We ran r²SCAN+D4 on Tm2CdO2Cl4 (space group P-3m1) and found that its formation energy per atom is -2.85 eV/atom.

Experiment gives MnB2 (P6/mmm) a density of 5.3 g/cm³ (hexagonal, 298 K). When AlB2-type MnB2 (space group P6/mmm) is calculated with r2SCAN, the D_calc is 5.38 g/cm3, the energy above the convex hull of competing phases is 3 meV atom⁻¹, the cohesive energy E_c is 5.54 eV/atom and the total density of states (TDOS) at E_F is 0.08 per eV per atom.

We ran r2SCAN on the (331) fluorite-type CuAl2 surface and found that its electron work function is 4.42 eV.

We ran r2SCAN on the (0001) surface of Li2CuSb (space group P63/mmc) and found that its electron work function is 2.07 eV.